Simulation summary

* Zr2GeN (P6_3/mmc): r2SCAN+rVV10 formation energy per atom -1.36 eV atom⁻¹
* GeSi2C3 (P3m1): PET-OMAD-S (machine-learned potential) formation energy per atom -0.04 eV atom⁻¹
* delafossite YCuO2 (R-3m): MACE-MPA-0 (machine-learned potential) formation energy per atom -2.50 eV atom⁻¹
* Ca4N2HI (R-3m): r2SCAN formation energy per atom -1.17 eV atom⁻¹